Computed values

According to derived from AMSET without the carriers' screening of phonons (r²SCAN's bands fitted to HSE06's, with spin-orbit coupling), and from the phonons' Boltzmann equation (r²SCAN+rVV10), Sr5Al2Sb6 (Pbam) (temperature: 300) has a peak figure of merit with electrons at 300 K for the calculated lattice of 0.12.

At the derived from AMSET without the carriers' screening of phonons (r²SCAN's bands fitted to HSE06's, with spin-orbit coupling), and from the phonons' Boltzmann equation (r²SCAN) level, Ca₃Zn₃Sb₄ (I-43d) (temperature: 300) shows a peak figure of merit with electrons at 300 K for the calculated lattice of 0.77.

At the derived from AMSET without the carriers' screening of phonons (r²SCAN's bands fitted to HSE06's, with spin-orbit coupling), and from the phonons' Boltzmann equation (r²SCAN+rVV10) level, Ag₂ZnGeTe₄ (I-4) (temperature: 300) shows a peak figure of merit with electrons at 300 K for the calculated lattice of 0.34.